## Nb3Au2 (I4/mmm), silicon-on-niobium substitution (Si_{Nb}) (next to 5 Au and 9 Nb), 6.67% Si doping
HSE06 hybrid DFT results
density of states N(E) averaged over approximately EF ± 0.4 eV: 0.489 states/eV per atom

## YAg5 (F-43m)
HSEsol results
density of states N(E) averaged over approximately EF ± 0.4 eV: 0.436 states/eV per atom

## MnAgIn2Se4 (I-42m), Sb substituting for Se, 1 in 16
r2SCAN meta-GGA results
density of states N(E) averaged over approximately EF ± 0.4 eV: 0.264 states/eV per atom
DOS spin polarization near EF: -30.31 %
net spin magnetisation per cell: 18.84 μB
maximum local spin moment: 4.395 μB

## Au5Sn (R32), Pb substituting for Au (next to 9 Au and 3 Sn), 1 in 20
r2SCAN meta-GGA results
remark: doubtful
density of states N(E) averaged over approximately EF ± 0.4 eV: 0.260 states/eV per atom

## Zr2Sc16As6P9S3 (P1), two widely spaced dopants
vdW-DF-cx results
density of states N(E) averaged over approximately EF ± 0.4 eV: 0.283 states/eV per atom

## Ti9Ta2Pd16 (Cm), two solute atoms near each other
HSE03 results
density of states N(E) averaged over approximately EF ± 0.4 eV: 0.584 states/eV per atom

## Sr2Al3 (Cmcm)
HSE06 hybrid DFT results
density of states N(E) averaged over approximately EF ± 0.4 eV: 0.485 states/eV per atom

## Ti2GaN (P63/mmc), mercury-on-gallium substitution (Hg_{Ga}), substitution level 1/8
HSE06 hybrid DFT results
density of states N(E) averaged over approximately EF ± 0.4 eV: 0.317 states/eV per atom